Al(IO3)3 in P63 | DFT-HSE06 | optical permittivity ε$_{opt}$: 3.57 | refractive index n: 1.89 | linear birefringence: 0.093 | reflectivity below the band gap: 0.095 | electronic polarizability: 20.4 Å³ per formula unit
KNaGdTaO$_{5}$ in P4/nmm | DFT-HSE06 | optical permittivity ε$_{opt}$: 3.16 | refractive index n: 1.78 | linear birefringence: 0.047 | reflectivity below the band gap: 0.078 | electronic polarizability: 13.2 Å³ per formula unit
rhombohedral lanthanum nickel manganite in R$\bar{3}$ | DFT-HSE06 | optical permittivity ε$_{opt}$: 5.73 | refractive index n: 2.39 | linear birefringence: 0.043 | reflectivity below the band gap: 0.169 | electronic polarizability: 17.0 Å³ per formula unit
SrMg$_{3}$SiN$_{4}$ in I4$_{1}$/a | DFT-HSE06 | optical permittivity ε$_{opt}$: 4.50 | refractive index n: 2.12 | linear birefringence: 0.053 | reflectivity below the band gap: 0.129 | electronic polarizability: 14.4 Å³ per formula unit
GdMn2O5 in Pbam | r2SCAN+U and HSE06 | optical permittivity ε$_{opt}$: 5.34 | ionic dielectric constant: 8.44 | refractive index n: 2.31 | linear birefringence: 0.300 | reflectivity below the band gap: 0.157 | electronic polarizability: 12.7 Å³ per formula unit
Hg$_{2}$TeO$_{3}$ (mercury(I) tellurite) in Pma2 | DFT-HSE06 | optical permittivity ε$_{opt}$: 4.65 | refractive index n: 2.16 | linear birefringence: 0.017 | reflectivity below the band gap: 0.134 | electronic polarizability: 15.3 Å³ per formula unit
rubidium titanium bromide Rb$_{3}$Ti$_{2}$Br$_{9}$ in Cmc2$_{1}$ | r2SCAN+U+rVV10 and PBEsol+U (remark: has imaginary modes) | optical permittivity ε$_{opt}$: 3.59 | ionic dielectric constant: 4.53 | refractive index n: 1.89 | linear birefringence: 0.060 | reflectivity below the band gap: 0.095 | electronic polarizability: 48.9 Å³ per formula unit
GaNbO$_{4}$ (gallium niobate) in C2/m | DFT-r2SCAN | optical permittivity ε$_{opt}$: 4.22 | ionic dielectric constant: 10.9 | refractive index n: 2.05 | linear birefringence: 0.122 | reflectivity below the band gap: 0.119 | electronic polarizability: 9.22 Å³ per formula unit
monoclinic rubidium molybdate | DFT-HSE06 | optical permittivity ε$_{opt}$: 2.55 | refractive index n: 1.60 | linear birefringence: 0.016 | reflectivity below the band gap: 0.053 | electronic polarizability: 11.5 Å³ per formula unit
LaBSe$_{3}$ in Pna2$_{1}$ | DFT-r2SCAN | optical permittivity ε$_{opt}$: 6.93 | ionic dielectric constant: 8.97 | refractive index n: 2.63 | linear birefringence: 0.127 | reflectivity below the band gap: 0.202 | electronic polarizability: 19.3 Å³ per formula unit
rubidium tin chloride RbSn$_{2}$Cl$_{5}$ in I4/mcm | r2SCAN and r2SCAN+rVV10 (remark: has imaginary modes) | optical permittivity ε$_{opt}$: 3.92 | refractive index n: 1.98 | linear birefringence: 0.257 | reflectivity below the band gap: 0.108 | electronic polarizability: 26.4 Å³ per formula unit | highest polar LO phonon frequency: 264 1/cm
palladium tin fluoride PdSnF$_{6}$ in R$\bar{3}$ | r2SCAN and HSE06 | optical permittivity ε$_{opt}$: 2.42 | ionic dielectric constant: 2.72 | refractive index n: 1.56 | linear birefringence: 0.033 | reflectivity below the band gap: 0.047 | electronic polarizability: 8.67 Å³ per formula unit
FeGaTeO$_{6}$ in P$\bar{3}$1c | r2SCAN+U and HSE06 | optical permittivity ε$_{opt}$: 4.52 | ionic dielectric constant: 12.3 | refractive index n: 2.12 | linear birefringence: 0.041 | reflectivity below the band gap: 0.130 | electronic polarizability: 12.3 Å³ per formula unit
NaYTiO4 in Pbcm | DFT-HSE06 | optical permittivity ε$_{opt}$: 3.77 | refractive index n: 1.94 | linear birefringence: 0.082 | reflectivity below the band gap: 0.102 | electronic polarizability: 9.98 Å³ per formula unit
FeIn2O4 in I41/amd | r2SCAN+U and PBEsol+U | optical permittivity ε$_{opt}$: 4.83 | ionic dielectric constant: 10.1 | refractive index n: 2.20 | linear birefringence: 0.055 | reflectivity below the band gap: 0.140 | electronic polarizability: 12.2 Å³ per formula unit
Y$_{2}$O$_{2}$Se (yttrium oxyselenide) in P6$_{3}$/mmc | DFT-HSE06 | optical permittivity ε$_{opt}$: 4.89 | refractive index n: 2.21 | linear birefringence: 0.006 | reflectivity below the band gap: 0.142 | electronic polarizability: 11.7 Å³ per formula unit
LiNbF6 in R-3 | DFT-r2SCAN | optical permittivity ε$_{opt}$: 2.20 | ionic dielectric constant: 4.29 | refractive index n: 1.48 | linear birefringence: 0.002 | reflectivity below the band gap: 0.038 | electronic polarizability: 7.27 Å³ per formula unit
strontium magnesium telluride SrMgTe$_{2}$ in R$\bar{3}$m | DFT-HSE06 | optical permittivity ε$_{opt}$: 6.39 | refractive index n: 2.53 | linear birefringence: 0.015 | reflectivity below the band gap: 0.188 | electronic polarizability: 19.2 Å³ per formula unit
lanthanum manganese nitride LaMnN$_{2}$ in Pmmn | DFT-HSE06 | optical permittivity ε$_{opt}$: 9.65 | refractive index n: 3.11 | linear birefringence: 0.164 | reflectivity below the band gap: 0.263 | electronic polarizability: 9.52 Å³ per formula unit
NiGeIrO$_{6}$ in P$\bar{3}$1c | DFT-HSE06 | optical permittivity ε$_{opt}$: 8.64 | refractive index n: 2.94 | linear birefringence: 0.437 | reflectivity below the band gap: 0.242 | electronic polarizability: 15.9 Å³ per formula unit
Ba$_{3}$B$_{2}$N$_{4}$ (barium nitridoborate) in P2$_{1}$2$_{1}$2$_{1}$ | DFT-HSE06 | optical permittivity ε$_{opt}$: 4.01 | refractive index n: 2.00 | linear birefringence: 0.128 | reflectivity below the band gap: 0.111 | electronic polarizability: 20.8 Å³ per formula unit
zinc manganese chromium sulfide ZnMnCr$_{4}$S$_{8}$ in F$\bar{4}$3m | r2SCAN and HSE06 | optical permittivity ε$_{opt}$: 7.36 | ionic dielectric constant: 2.88 | refractive index n: 2.71 | linear birefringence: 0.000 | reflectivity below the band gap: 0.213 | electronic polarizability: 41.1 Å³ per formula unit
double perovskite Ba$_{2}$InSbO$_{6}$ | DFT-HSE06 | optical permittivity ε$_{opt}$: 4.04 | refractive index n: 2.01 | linear birefringence: 0.000 | reflectivity below the band gap: 0.113 | electronic polarizability: 17.1 Å³ per formula unit
Ba$_{2}$YO$_{3}$F in P4/nmm | DFT-r2SCAN | optical permittivity ε$_{opt}$: 3.47 | refractive index n: 1.86 | linear birefringence: 0.023 | reflectivity below the band gap: 0.091 | electronic polarizability: 14.0 Å³ per formula unit | highest polar LO phonon frequency: 617 1/cm
potassium sodium gold oxide KNa$_{2}$AuO$_{2}$ in Pnnm | DFT-HSE06 | optical permittivity ε$_{opt}$: 3.18 | refractive index n: 1.78 | linear birefringence: 0.041 | reflectivity below the band gap: 0.079 | electronic polarizability: 10.8 Å³ per formula unit
tetragonal potassium hexachlorostannate in P4/mnc | r2SCAN and r2SCAN+rVV10 (remark: has imaginary modes) | optical permittivity ε$_{opt}$: 2.83 | refractive index n: 1.68 | linear birefringence: 0.007 | reflectivity below the band gap: 0.065 | electronic polarizability: 21.9 Å³ per formula unit | highest polar LO phonon frequency: 338 1/cm [observed: K2SnCl6 (Fm-3m): refractive index 1.657 (single crystal, at 589 nm, 298 K)]
CaBiO(CO3)F in Pcca | DFT-r2SCAN (remark: has imaginary modes) | optical permittivity ε$_{opt}$: 3.77 | refractive index n: 1.94 | linear birefringence: 0.149 | reflectivity below the band gap: 0.102 | electronic polarizability: 11.2 Å³ per formula unit | highest polar LO phonon frequency: 1539 1/cm
HfZrO$_{4}$ (HZO) in P2$_{1}$/c | DFT-r2SCAN | optical permittivity ε$_{opt}$: 4.52 | ionic dielectric constant: 25.8 | refractive index n: 2.13 | linear birefringence: 0.127 | reflectivity below the band gap: 0.130 | electronic polarizability: 9.83 Å³ per formula unit
barium chromium fluoride BaCrF$_{5}$ in P2$_{1}$2$_{1}$2$_{1}$ | r2SCAN+U and HSE06 | optical permittivity ε$_{opt}$: 2.42 | ionic dielectric constant: 5.87 | refractive index n: 1.56 | linear birefringence: 0.029 | reflectivity below the band gap: 0.047 | electronic polarizability: 7.51 Å³ per formula unit
calcium cobalt iron fluoride CaCoFeF$_{6}$ in P4$_{2}$nm | DFT-HSE06 | optical permittivity ε$_{opt}$: 2.23 | refractive index n: 1.49 | linear birefringence: 0.021 | reflectivity below the band gap: 0.039 | electronic polarizability: 8.23 Å³ per formula unit
WMo2Se6 in P-6m2 | DFT-HSE06 | optical permittivity ε$_{opt}$: 11.5 | refractive index n: 3.40 | linear birefringence: 1.478 | reflectivity below the band gap: 0.297 | electronic polarizability: 35.6 Å³ per formula unit
Hf$_{2}$ON$_{2}$ in I4/mmm | DFT-HSE06 | optical permittivity ε$_{opt}$: 4.58 | refractive index n: 2.14 | linear birefringence: 0.326 | reflectivity below the band gap: 0.132 | electronic polarizability: 11.2 Å³ per formula unit